- Ca3PClIBr [Pmmm, orthorhombic]: r²SCAN-L cell volume per atom 29 Å3/atom
- BaMnP [P4/nmm, tetragonal]: DFT-PBEsol E_form -0.8 eV/atom
- NiAu4Zn3 [P4/mmm, tetragonal]: DFT-HSE06 calculated energy gap 0.0 eV
- La3TaO7 [P-1, triclinic], oxygen-site nitrogen (site 6 of 7), 1 in 28: DFT-PBEsol total spin magnetic moment of the cell 1 μ_B
- LuScTa2O8 [P2, monoclinic]: DFT-PBEsol E_form -3.3 eV/atom
- Mg2SiO4 [P-3m1, trigonal], silicon-site gold, 1 in 6: DFT-r2SCAN substitution energy 11.2 eV
- RbAlS2 [Ama2, orthorhombic], sulfur-site iodine (5-fold site), 1 in 16: r²SCAN+D3(BJ) (remark: doubtful: it relaxed to a cell whose proportions differ from the given one's by over 8%) calculated largest Eg near the Fermi energy 1.295 eV, calculated HOMO-LUMO energy gap ΔEHL 1.054 eV
- K2LiInAs2 [Cmce, orthorhombic], (110) surface plane, 9.9 Å film: PET-MAD-S 1.6 (machine-learned potential) surface energy 0.5 J/m2
- SiGe3S4Se4 [P1, triclinic]: rev-vdW-DF2 conduction-band effective mass 0.84 m₀
- Cr2S3Se [P3m1, trigonal], neutral selenium-site vacancy, 24-atom cell: rVV10 (remark: doubtful) calculated HOMO-LUMO energy gap ΔEHL 0.000 eV
- PdCuZnAl, (110) film, about 11 Å thick, with In for the outermost Al: DFT-PBEsol DOS within ~0.2 eV of EF 0.325 states/eV per atom
- InMoO4F [C2/m, monoclinic], oxygen-site phosphorus (site 3 of 3), 1 in 16: DFT-r2SCAN substitution energy 5.0 eV